[HSE06] hexagonal lanthana, antimony dopant on a lanthanum site, charge -1, spin 1/2, about Cs symmetry, nucleus: O with 3 La at 2.28 to 2.33 Å, 3.02 Å from the atom with the most spin (remark: this charge is never the stable one): principal component of A(¹⁷O) with the smallest absolute value = -12.7 MHz, ¹⁷O principal hyperfine coupling constant (middle by magnitude) = -12.8 MHz, ¹⁷O A-tensor eigenvalue of largest magnitude = -20.8 MHz, core correction A1c to the ¹⁷O Fermi-contact hyperfine coupling = 1.99 MHz
[r2SCAN] interstitial C near the interface of nitrided SiO2 on the polar faces of 4H-SiC, 0.6 Å into the amorphous SiO2 from interface 2, the C face, (000-1), of 4H-SiC against nitrided SiO2, bonded to 1 N + 1 O + 1 Si at charge +2, bonded to 1 N + 1 O + 2 Si at charge -2 (remark: one site in one model; one charge is only metastable; includes a wider rearrangement of the stack; its depth differs with its charge; the same calculation in HSE06 missed its lab check): thermodynamic transition level ε(+1/0) relative to the 4H-SiC valence band maximum = -0.94 eV